Within HSE06+D3(BJ), C12H10Cl2HgN2O4 (P-1) (at 1.5 GPa) (remark: doubtful) is found to have an effective mass of electrons of 3.27 m₀.
trigonal BeZn5Se2Te4 (#156) was studied in r²SCAN, where its effective mass of electrons equals 0.16 m₀.
Within HSE12s, tetragonal YLa2O4Cl (#123) is found to have an effective mass of electrons of 0.60 m₀.
Within DFT-LDA, CuPS3 (P42/mnm) (at 3 GPa) (remark: doubtful: the result may have an error that comes from the set-up or the analysis) is found to have an effective mass of electrons of 4.96 m₀.
Within HSE06+D3, C4H5N3O2 (P1) (remark: doubtful) is found to have an effective mass of electrons of 2.65 m₀.
Within rev-vdW-DF2, orthorhombic Ge2SSe (#31) ((010) in-plane biaxial strain of +1.6%) (remark: doubtful) is found to have an effective mass of electrons of 0.27 m₀.
Within SG4, monoclinic AgZnPS2O2 (#5) is found to have an effective mass of electrons of 0.31 m₀.
Within rVV10+SOC, trigonal SrPb2Te3 (#164) is found to have an effective mass of electrons of 0.08 m₀.
delafossite InAgO2 (R-3m) (+3.38% shear strain between [1-100] and [11-20]) was studied in SCAN+rVV10, where its effective mass of electrons equals 0.31 m₀.
Within TASK, Cs2LiAlH6 (Fm-3m) (on the lattice of Rb2LiAlH6) is found to have an effective mass of electrons of 0.48 m₀.
orthorhombic Zn2SnGeN4 (#31) ((010) in-plane biaxial strain of +2.25%, no out-of-plane cell relaxation) was studied in GGA-PBEsol, where its effective mass of electrons equals 0.07 m₀.
Within rVV10, monoclinic C5OsSe5 (#15) is found to have an effective mass of electrons of 1.79 m₀.
Pb2MgZnTe4 (Pm) was studied in DFT-LDA, where its effective mass of electrons equals 0.49 m₀.
orthorhombic BaPb2Te2Se (#71) (same cell size and shape as SrPb2Te2Se) was studied in GLLB-SC, where its effective mass of electrons equals 0.22 m₀.
monoclinic C12H8AgN5Se3 (#5) was studied in DFT-LDA (remark: doubtful), where its effective mass of electrons equals 0.59 m₀.
monoclinic Ca2BiNbO6 (#12) was studied in mBEEF, where its effective mass of electrons equals 0.47 m₀.
Within r²SCAN, tetragonal CaPb4Se5 (#87) is found to have an effective mass of electrons of 0.24 m₀.
tetragonal Sr4ZnCdSn4O2S12 (#81) was studied in r²SCAN, where its effective mass of electrons equals 0.27 m₀.
Within DFT-LDA, rhombohedral Lu6MoO12 (remark: doubtful) is found to have an effective mass of electrons of 2.37 m₀.
cubic SrZrF6 (#225) (same cell size and shape as SrTiF6) was studied in GGA-PBEsol (remark: doubtful), where its effective mass of electrons equals 2.59 m₀.
BaLi2O2 (I41/amd) was studied in DFT-LDA, where its effective mass of electrons equals 0.41 m₀.
orthorhombic Na3PTe4 (#31) was studied in PBEsol+D3(BJ), where its effective mass of electrons equals 0.82 m₀.
Within GGA-PBEsol, trigonal Li2ThBi2 (#164) is found to have an effective mass of electrons of 0.36 m₀.
Within LAK, pyrochlore Ca2Ta2O7 (uniaxial strain ∥ [110]: +1%) is found to have an effective mass of electrons of 0.73 m₀.